Calculated properties

rhombohedral MoF$_3$ (molybdenum fluoride) (R$\bar{3}$c) / r2SCAN+U / largest atomic magnetic moment: 1.75 μB / saturation magnetization: 0.00 T / lowest energy among non-FM spin configurations, referenced to FM: -12 meV per magnetic atom; vs lab value: ordered moment = 3 μB (rhombohedral VF3 type, for Mo, approximate, neutron diffraction)
cubic LiZnSn intermetallic (F$\bar{4}$3m) / r2SCAN, for the best-conducting or the mean polarisation / lowest plasmon energy ħω_p (highest-conductivity or averaged polarization): 2.40 eV
trigonal Sc$_2$TaC$_2$N (P$\bar{3}$m1) / r2SCAN, with independent particles / extinction coefficient κ of the film at a wavelength of 248 nm: 1.73 / thin-film refractive index (n) at λ = 248 nm: 2.81
monoclinic AlV$_3$O$_6$F$_2$ (Cm) / r2SCAN+U / bulk modulus B: 157 GPa
Pt2TiO6 (P-31m), (10-11) surface / r2SCAN+U / surface energy per unit area: 1.58 J m⁻²
Ta2ReAu3 (P4/mmm) / r2SCAN, with independent particles / extinction coefficient κ of the film at a wavelength of 365 nm: 2.70 / thin-film refractive index (n) at λ = 365 nm: 3.62
orthorhombic YFeB$_4$ (yttrium iron boride) (Pbam) / r2SCAN meta-GGA / theoretical E$_g$: 0.00 eV
Sr3Al2O6 (P21/c), (011) surface / r2SCAN meta-GGA / surface energy per unit area: 1.14 J m⁻²
Sr4Dy4AgCu2AuTe6Se6 (Pm) / r2SCAN+rVV10 / mean atomic volume: 27.2 Å³/atom
rhombohedral Si$_2$As (R$\bar{3}$m) / r2SCAN+rVV10 / total magnetic moment per atom: 0.00 μ_B/atom
(01$\bar{1}$2)-oriented trigonal V$_2$CH surface (P$\bar{3}$m1) / r2SCAN meta-GGA / surface energy per unit area: 2.27 J m⁻²
trigonal Zn$_2$CoMn$_9$N$_{12}$ (zinc cobalt manganese nitride) (P3m1), (02$\bar{2}$1) surface plane / r2SCAN meta-GGA / surface energy per unit area: 1.24 J m⁻²
orthorhombic Na$_2$Ca(O$_2$)$_2$ (Immm) / r2SCAN+rVV10 / ΔH$_f$: -1.60 eV per atom
Bi3S4Cl (R3m) / r2SCAN meta-GGA / static k value: 45.0
hexagonal MoBe$_4$C$_3$ (molybdenum beryllium carbide) (P6$_3$/mmc), temperature: 300 / Boltzmann equation in r2SCAN / Tr(κ$_L$)/3 (r2SCAN, T = 300 K): 50.0 W/mK / r2SCAN BTE phonon thermal conductivity κ$_{ph}$ in the direction of poorest heat conduction at 300 K: 24.70 W/mK / max-to-min anisotropy ratio of the phonon thermal conductivity at 300 K from r²SCAN BTE calculations: 2.54 / mean relative spectral width of the phonon modes at 300 K from Boltzmann transport theory at the r²SCAN level: 0.30 % / off-diagonal fraction κ$_{OD}$/κ$_L$ at 300 K (BTE, r2SCAN): 0.00 %
cubic AcAs (actinium arsenide) (Fm$\bar{3}$m), temperature: 300 / r2SCAN meta-GGA / maximum directional lattice thermal conductivity at 300 K from the Boltzmann transport equation with r2SCAN: 10.05 W/mK / lattice contribution to the thermal conductivity at 300 K (directional average, single isotope per element, r2SCAN + BTE): 10.05 W/mK / τ$_{4ph}$⁻¹/τ$_{tot}$⁻¹ for heat-carrying modes (r2SCAN-BTE, T = 300 K): 12.0 % / phonon mean free path at which the normalized cumulative κ$_L$ reaches 0.5 (BTE with r2SCAN, T = 300 K): 48.2 nm / BTE-calculated LTC along the a axis at 300 K using r2SCAN: 10.05 W/mK / b-axis κ$_l$ at T = 300 K obtained by solving the BTE with the r²SCAN functional: 10.05 W/mK
orthorhombic GdMgRuB$_6$ (gadolinium magnesium ruthenium boride) (Pmma) / r2SCAN meta-GGA (remark: the magnetic order is undecided) / total magnetic moment per atom: 0.77 μ_B/atom
trigonal K$_8$LiTe (potassium lithium telluride) (P3m1) / r2SCAN meta-GGA / density ρ: 1.17 g/cc / decomposition energy (negative if stable): 32 meV/atom / cohesive energy: 1.41 eV per atom / density of states at the Fermi level: 0.56 per eV per atom
(NF3)(CF4) (P21/c) / HSE06+D3 / ΔH$_f$: -1.34 eV per atom
γ-Zn$_3$(PO$_4$)$_2$, temperature: 200 / Boltzmann equation in r2SCAN / direction-averaged lattice contribution to the thermal conductivity at 200 K from Boltzmann transport theory at the r2SCAN level: 1.85 W/mK / r2SCAN BTE phonon thermal conductivity κ$_{ph}$ in the direction of poorest heat conduction at 200 K: 1.24 W/mK / max-to-min anisotropy ratio of the phonon thermal conductivity at 200 K from r²SCAN BTE calculations: 1.92 / mean relative spectral width of the phonon modes at 200 K from Boltzmann transport theory at the r²SCAN level: 3.29 % / off-diagonal fraction κ$_{OD}$/κ$_L$ at 200 K (BTE, r2SCAN): 17.87 %
orthorhombic Ru$_2$Ge (ruthenium germanide) (Pnma) / r2SCAN meta-GGA / density ρ: 11.06 g/cc / cohesive energy: 5.57 eV per atom / density of states at the Fermi level: 0.788 per eV per atom
orthorhombic Tl$_2$Zn$_3$Se$_4$ (thallium zinc selenide) (Pmc2$_1$) / r2SCAN meta-GGA / mean atomic volume: 25.2 Å³/atom
TlCuHfSe3 (Cmcm), temperature: 600, bands: hse06, doping: 19 / Boltzmann transport at a constant relaxation time (r2SCAN's bands fitted to HSE06's, without spin-orbit coupling) / S (p = 10¹⁹ cm⁻³, T = 600 K, constant τ): 379 μV/K / conductivity mass of holes (p = 10¹⁹ cm⁻³, T = 600 K): 0.57 m₀ / Fermi surface complexity factor at a hole concentration of 10¹⁹ cm⁻³ and 600 K: 2.2 / p-type PF_max (600 K, τ = 10 fs): 16.4 μW/(cm K²) / (S²σ)_max for hole doping along the highest-PF axis (CRTA, τ = 10 fs, T = 600 K): 31.5 μW/(cm K²) / p-type PF_best/PF_worst at 600 K and the optimal doping for the best axis: 12.5
t-PtBi$_2$ / rev-vdW-DF2 / density ρ: 12.86 g/cc / decomposition energy (negative if stable): 16 meV/atom / density of states at the Fermi level: 0.33 per eV per atom; vs lab value: PtBi2 (pyrite, Pa-3): density = 13.526 g/cm³ (298 K)
tetragonal LaSb$_2$Te$_5$ (P4/nmm) / optB86b-vdW / ΔH$_f$: -0.55 eV per atom
trigonal PtInSe$_3$ (platinum indium selenide) (P$\bar{3}$m1) / rev-vdW-DF2 / density ρ: 7.58 g/cc / decomposition energy (negative if stable): 48 meV/atom
rhombohedral LiCaPdAgSb2 (R3m) / DFT (PBEsol) / bulk modulus B: 64 GPa
Li2Ag4Te3 (P-3m1), gap: HSE06 / Meep, on r2SCAN+D4 with the gap of HSE06 / best focus (BF) difference between two pitches on the photomask: 9.9 nm / dense-line contrast of the mask: 92.9 %
cubic Sr$_3$Sc$_2$Si$_3$O$_{12}$ (Ia$\bar{3}$d) / r2SCAN0 / mean atomic volume: 12.2 Å³/atom
(30$\bar{3}$1)-oriented hexagonal NF$_3$ surface (P6$_3$mc) / r2SCAN+rVV10 / surface energy per unit area: 0.09 J m⁻²
monoclinic (NO)(CO$_2$)(BF$_4$) (P2$_1$/m) / r2SCAN+rVV10 / ΔH$_f$: -1.83 eV per atom
(3$\bar{1}$$\bar{2}$1)-oriented rhombohedral ordered Ag$_3$Sn$_{1.5}$Ge$_2$Si$_{1.5}$P$_6$ surface (R3) / r2SCAN+rVV10 (remark: may be polar) / surface energy per unit area: 1.03 J m⁻²